Calculated properties

ZnLa2Ca [P4/mmm], -0.8% equibiaxial strain in (100)
functional: PET-OMat-S (machine-learned potential)
average volume per atom: 33.4 Å3/atom

Al2MoW [Pmmm]
functional: LDA
average volume per atom: 14.7 Å3/atom

Ge2STeSe2 [Cm]
functional: r2SCAN+D3(BJ)
average volume per atom: 30.6 Å3/atom

Ag2Sr2PAs [P-6m2], under 2 GPa pressure
functional: HSE06
average volume per atom: 23.4 Å3/atom

Zr3Te [P4/mmm]
functional: r2SCAN+rVV10
average volume per atom: 25.2 Å3/atom

Na2KSb [Fm-3m]
functional: r2SCAN
average volume per atom: 29.0 Å3/atom

Al2GaInAs2Sb2 [P2]
functional: HSE06
average volume per atom: 27.3 Å3/atom

InMnAgS3 [P1], +2% equibiaxial strain in (001)
functional: SevenNet-l3i5 (machine-learned potential)
average volume per atom: 24.4 Å3/atom

SnPd2Cu [Fm-3m]
functional: r2SCAN
average volume per atom: 15.4 Å3/atom

Pd4SiGe [Imma]
functional: r2SCAN
average volume per atom: 15.0 Å3/atom

Ti2ZrSe6 [R-3], +3% equibiaxial strain in (0001)
functional: HSE06+D3(BJ)
average volume per atom: 22.5 Å3/atom

Co6NbTa [Fm-3m], +3% equibiaxial strain in (110)
functional: r2SCAN+rVV10
average volume per atom: 12.1 Å3/atom

Cd3AgLa2 [P-6m2], under 1.5 GPa pressure
functional: MACE-MPA-0 (machine-learned potential)
average volume per atom: 25.8 Å3/atom

Cd2Zn3S3Se2 [Imm2]
functional: MACE-MPA-0+D3(BJ) (machine-learned potential)
average volume per atom: 23.0 Å3/atom

Sr2GeO4 [I4/mmm], +2% equibiaxial strain in (001)
functional: rigid-ion Morse (force field)
average volume per atom: 13.4 Å3/atom

Rh2BaSb2 [I4/mmm]
functional: PBEsol
average volume per atom: 24.0 Å3/atom

MgNa2SiSe4 [I-42m]
functional: PBEsol
average volume per atom: 22.6 Å3/atom

ZnPt3CaSr [R3m], -0.75% [1-100] uniaxial strain
functional: MACE-MPA-0 (machine-learned potential)
average volume per atom: 19.7 Å3/atom

PbZr2O2 [I4/mmm]
functional: PBEsol
average volume per atom: 16.0 Å3/atom

SnAlTi4C2 [P-6m2]
functional: r2SCAN
average volume per atom: 14.4 Å3/atom

BiCdSrNa [F-43m]
functional: HSE06
average volume per atom: 31.3 Å3/atom

TiGe3Te8 [P2]
functional: HSE06
average volume per atom: 29.7 Å3/atom

ZnIrMo [P4mm]
functional: HSE06
average volume per atom: 14.4 Å3/atom

ZrVSn [P4/nmm]
functional: LDA
average volume per atom: 18.5 Å3/atom